[GFN1-xTB (tight binding)] SnSi8C (R3m): DOS within ~0.2 eV of EF = 0.142 states/eV per atom
[hybrid DFT (HSE06)] Au₂SnSb (P4/mmm), uniaxial strain ∥ [110]: +1.6%: DOS within ~0.2 eV of EF = 0.391 states/eV per atom, average vF = 12.54 10⁵ m/s
[DFT (r2SCAN)] Nb₈In (I4/mmm): DOS within ~0.2 eV of EF = 1.025 states/eV per atom, Hill-averaged shear modulus GH = 37.38 GPa, E_Hill = 104.2 GPa, C11 = 197.9 GPa, C12 = 163.1 GPa, C13 = 126.5 GPa
[DFT (PBEsol)] TaMoAuAl5 (Pmm2), +1% biaxial strain in the (100) plane: DOS within ~0.2 eV of EF = 0.298 states/eV per atom, elastic strain energy = 2.038 meV/atom, average in-plane normal stress (+ tensile, − compressive) = 2.079 GPa
[r2SCAN-L] InGaAlAs₃ (I4mm): DOS within ~0.2 eV of EF = 0.331 states/eV per atom
[BEEF-vdW] L12 TiNi₃ (Pm-3m) (remark: doubtful: the average over energy may be far from the value at the Fermi level itself, and can even change the other way): DOS within ~0.2 eV of EF = 0.667 states/eV per atom
[N12] Pd3Si4 (C2/m), +2% biaxial strain in the (001) plane: DOS within ~0.2 eV of EF = 0.362 states/eV per atom
[HSE12s] CrB (Cmcm): DOS within ~0.2 eV of EF = 0.421 states/eV per atom, average vF = 4.938 10⁵ m/s
[r2SCAN+SOC] La2MnCo3P4 (P-4m2): DOS within ~0.2 eV of EF = 0.490 states/eV per atom
[WC] ScAl2Ga6 (P6/mmm) (remark: doubtful: the k-mesh, or the interpolation on it, may be too coarse): DOS within ~0.2 eV of EF = 0.408 states/eV per atom
[DFT (PBEsol)] Co2Ag3Ni3 (Amm2): DOS within ~0.2 eV of EF = 0.943 states/eV per atom, electron spin polarization in an energy window around EF = -65.74 %, largest local spin magnetic moment μ_spin = 1.783 μB
[optPBE-vdW] ordered MoS₀.₅Te₁.₅ (Pm): DOS within ~0.2 eV of EF = 0.322 states/eV per atom
[rVV10] MoMnCoZn (F-43m): DOS within ~0.2 eV of EF = 0.398 states/eV per atom, average vF = 1.984 10⁵ m/s
[HSE12s] ordered Mg₀.₈₇₅Zn₀.₁₂₅ (P-6m2), uniaxial strain ∥ [1-100]: -1% (remark: doubtful): DOS within ~0.2 eV of EF = 0.316 states/eV per atom
[DFT (PBEsol)] ordered MnCo₂Si₀.₅Ge₀.₅ (P4/mmm), +1% (001) biaxial strain: DOS within ~0.2 eV of EF = 0.309 states/eV per atom, electron spin polarization in an energy window around EF = 97.75 %, largest local spin magnetic moment μ_spin = 3.049 μB, elastic strain energy = 1.847 meV/atom, average in-plane normal stress (+ tensile, − compressive) = 2.807 GPa
[r2SCAN+rVV10] AuIn₂SnBi (P3m1), +3% (0001) biaxial strain: DOS within ~0.2 eV of EF = 0.431 states/eV per atom
[SCAN] Pb₅Bi₂O₂ (P4/mmm), lattice fixed to that of Ba₅Bi₂O₂ (remark: doubtful): DOS within ~0.2 eV of EF = 0.129 states/eV per atom
[r2SCAN+SOC] ordered Ba₀.₅Ca₀.₅Ta₀.₅Nb₀.₅O₃ (F-43m): DOS within ~0.2 eV of EF = 0.264 states/eV per atom
[DFT-LDA] Ba₂IrPtSe₆ (Fm-3m), under 2 GPa: DOS within ~0.2 eV of EF = 1.083 states/eV per atom
[r2SCAN-L] Au5Ga3 (P4/mmm): DOS within ~0.2 eV of EF = 0.307 states/eV per atom
[DFT (r2SCAN)] Co₄PdCu (P-6), +1.6% [11-20] uniaxial strain, lateral dimensions fixed: DOS within ~0.2 eV of EF = 0.745 states/eV per atom, electron spin polarization in an energy window around EF = -62.67 %, largest local spin magnetic moment μ_spin = 1.971 μB
[WC] Pt₇Pd (Fm-3m): DOS within ~0.2 eV of EF = 1.879 states/eV per atom
[DFT-LDA] Sc₂Ir₂Zn (Immm), lattice fixed to that of Sc₂Co₂Zn: DOS within ~0.2 eV of EF = 0.573 states/eV per atom
[SCAN] YRh2GaGe (P4/nmm): DOS within ~0.2 eV of EF = 0.573 states/eV per atom
[hybrid DFT (HSE06)] Cu₂Ge₂PBi₃ (C2): DOS within ~0.2 eV of EF = 0.111 states/eV per atom
[hybrid DFT (HSE06)] FeCo₂PtN (P4/mmm), +2% (001) biaxial strain, out-of-plane dimension fixed: DOS within ~0.2 eV of EF = 0.194 states/eV per atom, electron spin polarization in an energy window around EF = -54.02 %, largest local spin magnetic moment μ_spin = 3.298 μB
[PBEsol+SOC] FeMnAl₂ (P4/mmm): DOS within ~0.2 eV of EF = 0.837 states/eV per atom, largest local spin magnetic moment μ_spin = 2.176 μB, largest orbital moment magnitude on any atom = 0.041 μB
[HSE03] PdCuGa2 (P4/mmm): DOS within ~0.2 eV of EF = 0.238 states/eV per atom, average vF = 10.54 10⁵ m/s
[LDA (VWN)] Ta₂Mn (I4/mmm): DOS within ~0.2 eV of EF = 0.410 states/eV per atom, average vF = 5.946 10⁵ m/s
[DFT (r2SCAN)] ordered WSi₁.₅Ge₀.₅ (Amm2): DOS within ~0.2 eV of EF = 0.084 states/eV per atom
[DFT-LDA] Hf₃C₂ (P4/mbm) (remark: doubtful): DOS within ~0.2 eV of EF = 0.620 states/eV per atom
[DFT (PBEsol)] Cr₂Fe₅Pd₃ (P2/m) (remark: doubtful): DOS within ~0.2 eV of EF = 0.992 states/eV per atom, electron spin polarization in an energy window around EF = -20.26 %, largest local spin magnetic moment μ_spin = 2.857 μB